Computed values

| crystal | case | functional | remark | forward reaction barrier from the adsorbed state [eV] | ΔETS with reactants at infinite separation as reference [eV] | ΔE‡_rev (adsorbed products) [eV] | overall barrier height, largest energy difference between any state and a later, higher one, counting desorption [eV] |
|---|---|---|---|---|---|---|---|
| α-cristobalite SiO₂(101) surface with a single-silanol density of 4.9 nm⁻² | reaction O-WCl4* + H2 → O-WHCl3* + HCl (co-reactant's ligand exchange; following O-H* + WCl5 → O-WCl4* + HCl; the grafted W is bonded to one O and one OH of the surface), surface cell area 1.63 nm² | HSE06-D3(BJ)//r²SCAN+rVV10 | r2SCAN+rVV10 missed its lab check on barriers | 0.95 | 0.83 | 0.29 | 0.95 |